DFT results

barium manganese tetrafluoride (Cmc21), point defect Fe_Mn, 1 out of 4 / HISS (remark: not the ground state) / calculated widest gap near the Fermi level: 5.019 eV / calculated gap between filled and empty levels: 5.019 eV / net spin moment of the cell: 19 μB / largest spin moment on one atom: 4.441 μB
Al4 Ge2 La2 Ni1 (I4/mmm), point defect Y_La, 1 out of 8 / r2SCAN meta-GGA / substitution energy: -0.1 eV
Cu1 Ir1 S2 (C2/m) / HSE06 hybrid DFT / formation energy: -0.4 eV/atom
Fe1 I1 K2 O6 (Fm-3m), neutral point defect V_I, 40-atom cell, chemical potentials of the pure elements / rMS-RPBEl (remark: not the ground state; doubtful: it includes the strain energy of another functional's geometry) / formation energy: 6.1 eV
LaSc5Al4 (P4/mmm), (101) surface, 13.2 Å film / DFT (PBEsol) / surface energy: 1.5 J/m2
Sc4 Zr1 (I4/m) / HISS / calculated band gap: 0.0 eV
O1 Pb3 Sn1 (Pm-3m) / r2SCAN meta-GGA / density of states within about 0.4 eV of the Fermi level: 0.266 states/eV per atom
FePd3 (R-3m), (11-20) surface, 8.2 Å film / DFT (PBEsol) / surface energy: 2.0 J/m2